Calculated properties

Formula, System, Method, Remark, "log₁₀(k0/s⁻¹) at 25 °C, with the zero-point term absorbed into the prefactor k0", log10 of the rate constant in s⁻¹ from the pre-reaction complex at 400 °C, log10 of the number of reactions per bond per second at 400 °C when equilibrated with the gas at 1 bar, "log₁₀(k0/s⁻¹) at 400 °C, with the zero-point term absorbed into the prefactor k0", log10 of the rate constant in s⁻¹ from the pre-reaction complex at 900 °C, log10 of the number of reactions per bond per second at 900 °C when equilibrated with the gas at 1 bar
amorphous SiCN:H dielectric whose H atomic fraction is 39% (represented by Si36N22C28H54), "reaction Si-H + HCl → Si-Cl + H2 of one molecule with one Si-H bond, at one 1.5 Å bond picked for a low product, with the attacked Si bonded to 1 H, 1 N and 2 C, and the leaving H to 1 Si", transition-state theory on r²SCAN+rVV10, not checked against measurements; the glass is a bond-switching model; no tunnelling or back reaction, 11.9, 2.3, -0.7, 11.6, 6.2, 2.3